DFT results

| Crystal | Symmetry | System | Functional | Remark | Result | measured |
|---|---|---|---|---|---|---|
| Hf$_5$Ru$_4$Co | P4/mmm, no. 123 | (101) slab, 12.5 Å film | r²SCAN | - | E$_{surf}$ 2.80 J m⁻² | - |
| Ca$_2$Co$_4$Ga$_5$Ge | Cm, no. 8 | close pair | r²SCAN | - | shortest Ge–Ge distance 2.588 angstrom | - |
| Hf$_2$Rh$_6$C | Fm$\bar{3}$m, no. 225 | - | r²SCAN | - | a 7.972 angstrom | - |
| Rh2O3(II)-type iron sesquioxide | - | (100) slab, 6.9 Å film | r²SCAN | - | work function 5.02 eV | Fe2O3 (R-3c): work function = 5.4 eV |
| Sr3Pd6Sn3AsP2 | Fmm2 | - | optB88-vdW | - | average DOS within approximately ±0.4 eV of the Fermi level 0.445 states/eV per atom | - |
| MgSc$_2$Hf | R$\bar{3}$m, no. 166 | - | PBEsol | - | average DOS within approximately ±0.2 eV of the Fermi level 1.337 states/eV per atom; Fermi velocity averaged over the Fermi surface 1.866 10⁵ m/s; Voigt–Reuss–Hill shear modulus 29.09 GPa; Hill-averaged Young's modulus 75.00 GPa; stiffness matrix element C11 103.8 GPa; stiffness matrix element C12 50.71 GPa | - |
| Hg$_4$Si$_3$GeS$_4$ | Cm, no. 8 | - | PBEsol | doubtful | c 7.322 angstrom | - |
| MgCu$_2$SiS$_3$Se | Cm, no. 8 | Cl-for-S substitution (site 1 of 2), 1 in 15 | PBEsol | doubtful: it relaxed to a cell whose proportions differ from the given one's by over 8% | substitution energy E$_{sub}$ 1.29 eV | - |